Computed values

With r2SCAN, we obtain for Al2MgPd5 in I4/mmm, #139 a volume of 15 Å³ per atom.